Simulation summary

Compound & Space group & System & Method & Calculated HOMO-LUMO energy gap ΔE$_{HL}$ [eV] \\
\hline
HfGeO$_4$ & Cmmm, no. 65 & N at the O position (N$_\text{O}$) (next to 1 Ge and 2 Hf), 12.5% N doping & RPBE & 0.000 \\